At the r2SCAN+rVV10 level, the reaction Sn-O + HF → Sn-F + H-O of one molecule with one Sn-O bond in amorphous phase of ZnSnO3 (FS, typical bond of 2.04 Å, Sn bonded to 6 O, leaving O to 2 Sn and 1 Zn at 127° and 128° to it) (remark: a learned potential made the glass; other bonds change too; the molecule falls apart with no barrier; the attacked bond doesn't fully break) shows a Sn–O distance (attacked atom to leaving atom) of 2.18 Å, an interatomic distance from the attacked Sn center to the F of the reacting molecule of 2.06 Å, a distance between the F of the molecule and the transferred H of 3.31 Å and a leaving O–transferred H separation of 0.99 Å.
According to DFT-r2SCAN, N_O + H near the interface of amorphous HfO2 on amorphous InGaZn4O7 (in the amorphous InGaZn4O7, 6.7 Å away from interface 1) (remark: one site in one model; includes a wider rearrangement of the stack; an unsure charge correction; its depth differs with its charge; the passivant doesn't stay bonded at the defect; not checked against measurements) has a binding energy of H relative to a free H atom (positive if bound), charge state +5 before and after binding of 3.53 eV, a binding energy of H relative to a free H atom (positive if bound), charge state +4 before and after binding of 2.45 eV and an energy gain on capture of a free H atom (positive if bound), Fermi level at the a-InGaZn4O7 valence band maximum of 4.77 eV.
At the r2SCAN+rVV10//rev-vdW-DF2 level, the elementary step SiH4* → SiH3* + H* on RuSi(110) (CsCl structure, Ru/Si termination) precovered with 13.4 O nm⁻² (supercell area of 0.97 nm²) (remark: the same calculation in rev-vdW-DF2 missed its lab check on clean surfaces' barriers; the layer has a lower arrangement that the search missed; the surface itself rearranges; counts from the reactant's rearranged layer; the top may be too high, as its layer is in a higher form than the reactant's; may include a further rebuilding of the surface; DFT didn't follow the whole path; an earlier saddle may be higher; it binds differently on the clean surface) shows a change in transition-state energy from the clean surface, with both energies relative to the gas of 1.35 eV.
At the harmonic transition-state theory on rev-vdW-DF2 level, the reaction Ir(PF3)* → Ir* + PF3* on Si-terminated IrSi(011) (axes b < a < c) precovered with 10.2 P per nm² (1.57 nm² cell) (remark: this method missed its lab check on clean surfaces' barriers; the surface itself rearranges; the layer rearranges into a higher form than its reference, and a lower one may exist; an adsorbed state may be short-lived) shows a log10(k_rev/s⁻¹) at 300 °C, per site at unit coverages of 10.9.
At the LAK ΔSCF on r2SCAN geometries level, the metal atom (of those within 4 Å) whose 1s level changes most at interstitial H (charge +1) in a-In-Ga-O (cation ratio In:Ga = 3:1) (remark: not checked against measurements; a learned potential made the glass; without the cell's charged background, about 0.2 eV higher per unit of positive charge; some sites aren't minima in HSE06; some sites include a lasting rearrangement of the glass) shows a ΔE_B(Ga 2p) relative to the Ga average in the defect-free film (mean of 8 sites where the atom is Ga) of 0.25 eV, a Ga 2p binding energy minus its mean value in the defect-free film (minimum over 8 Ga sites) of 0.00 eV, a Ga 2p core-level binding energy shift relative to the Ga average in the defect-free film (maximum over 8 sites where the atom is Ga) of 0.71 eV, a ΔE_B(Ga 2p) relative to the Ga average in the defect-free film (mean of the 4 sites coordinated to 4 O) of 0.30 eV and a ΔE_B(Ga 2p) relative to the Ga average in the defect-free film (mean of the 3 sites coordinated to 5 O) of 0.20 eV.
At the DFT-HSE06 level, O vacancy in the vicinity of the a-SiO2/a-La2O3 interface (5.9 Å into the amorphous SiO2 from interface 1, total charge +1, reaction: Si-H-Si → Si-Si + H on a nearby anion) (remark: one path at one site in one model; not checked against measurements) shows an E_a (forward) of 2.33 eV.
At the DD-RSH-CAM level, interstitial Cu (Cu_i) in rhombohedral perovskite lanthanum aluminate (remark: a further charge may be stable; a lower state may be missing; this method missed its lab check) shows a maximum stable charge state of 3 e and a lower limit of the stable charge states of 0.00 e.
According to ωB97X-D3(BJ), the RhHCl2···SiHCl3 product complex formed by gas-phase ligand exchange between RhCl3 and SiH2Cl2 (in the singlet electronic state) has an interatomic distance R(Rh-Cl) for the bond cleaved during the reaction of 2.51 Å, a bond order (Mayer) of the Rh–Cl bond broken on going from reactants to products of 0.37, an interatomic distance R(Si-H) for the bond cleaved during the reaction of 2.58 Å, a bond order (Mayer) of the Si–H bond broken on going from reactants to products of 0.03, a separation of the rhodium and hydrogen atoms between which the reaction forms a bond of 1.49 Å and a Mayer bond order of the Rh–H bond formed in the reaction of 0.92.
At the optB88-vdW//rev-vdW-DF2 level, the reaction Ru(cymene)(tmm)* → Ru(cyclo[C(C(CH3)2)CHCHC(CH3)CHCH])(tmm)* + H* on Ru(0001) precovered with 7.5 NH per nm² (1.59 nm² cell, cymene: p-cymene, tmm: trimethylenemethane) (remark: the same calculation in rev-vdW-DF2 missed its lab check on clean surfaces' barriers; the layer has a lower arrangement that the search missed) shows an activation barrier relative to the adsorbed reactant of 1.23 eV.
At the PBEsol on rescaled r2SCAN geometries level, a free-standing 1.7 nm diameter [100] nanowire of TaP [I41md] (48 atoms per repeat, as Ta24P24, 300 K, current along the wire) (remark: not checked against measurements; another spin state competes) shows a ballistic conductance of 6.39 G₀, a ballistic electrical conductance divided by cross-section area of 0.220 ×10¹⁵ S/m², a ratio of ballistic conductance per cross-sectional area to that of the bulk of 4.32, a σ/σ_bulk (same constant τ) of 1.11 and a majority-spin fraction of the ballistic conductance of 53 %.
According to r2SCAN on HSE06 geometries, a Nb–Zr defect pair (Nb_Hf–Zr_Hf) in monoclinic hafnium oxide (charge 0, spin 1/2, about C1 symmetry, nucleus: O with 1 Nb at 2.00 Å and 2 Hf at 2.07 to 2.13 Å, 2.0 Å from the atom with the most spin) has a Voronoi spin population of the atom of 0.028 electrons.
According to HSE06-D3//r2SCAN+rVV10, NF3 on clean InP(110) (0.68 intact molecules per nm²) (remark: the same calculation in r2SCAN+rVV10 missed its lab check; at best metastable, as a reacted form is lower in r2SCAN+rVV10) has an adsorbate binding energy E_b (more negative = stronger binding) of -0.22 eV.
According to a mean-field microkinetic model on optB88-vdW//rev-vdW-DF2 (worse than guessing on published processes), thermal ALD of Ir on Ir(111) from IrCl(CO)3, then Si2H6 (doses: 10 Pa for 2 s then 100 Pa for 10 s, with 5 s purges) (remark: this model missed its lab check; the model has no sink for the precursor's carbon, so any that stays limits growth; some by-products' volatility is assumed; unlimited, CVD-like growth from an endless supply of gas; growth counts as unlimited only by its amount, and may be saturated) has a net Ir GPC at 200 °C of 48 atoms/nm².
According to HSE06 + one-dimensional multiphonon theory, interstitial Pt (Pt_i) in corundum (alumina) (spin magnetic moments of 0 and 1 μB in charge states 0 and -1, respectively, metastable in charge state 0) (remark: one charge is never the lowest (negative U); one vibration describes it poorly; from an extrapolated curve; near or past the s-wave limit, so it only shows fast capture; such values missed their lab check badly, and real capture can be far faster) has an electron capture cross section by direct multiphonon emission at 300 K for the defect in charge state 0 of 4.6e-14 cm², an electron capture cross section by direct multiphonon emission at 150 K for the defect in charge state 0 of 3.8e-14 cm², an electron capture cross section by direct multiphonon emission at 450 K for the defect in charge state 0 of 4.9e-14 cm², a C_n (300 K, direct multiphonon capture, defect charge q = 0 before capture) of 8.6e-07 cm³/s and an activation energy of the electron capture cross-section near 300 K, charge state 0 of 0.01 eV.
According to r2SCAN + transition-state theory with a kT/h prefactor, a Si dangling bond (backed by three Si, a centre of the Pb family) near the interface of SiO2 on strained Si0.75Ge0.25(110), lattice-matched in-plane to Si (0.7 Å into the Si0.75Ge0.25 from interface 2, total charge 0, reaction: Si-H + HF → Si-F + H2) (remark: one path at one site in one model; an end point may not be fully relaxed; not checked against measurements) has a log10(k_forward [s⁻¹]), ZPE included, at 125 °C of -2.2 and a log10(k_forward [s⁻¹]), ZPE included, at 400 °C of 4.2.
At the DFT-r2SCAN level, substitutional P on an Si site at the coincidence interface between tetragonal MoSi2(110) and Ti(0001) (most favourable solute site, one atom per 0.71 nm² of interface, 4:9 surface-cell matching, twisted by 0.1°, Ti lattice strained 2.8% and 2.5%) (remark: an idealized interface, with no sites tried inside the Ti; a lower structure may exist; a lower, rearranged form isn't counted) shows a minimum P-Ti distance from the solute of 2.35 Å, a minimum P-Mo distance from the solute of 2.39 Å, a minimum P-Si distance from the solute of 2.46 Å and a V_Voronoi of the P solute of 12.6 Å³.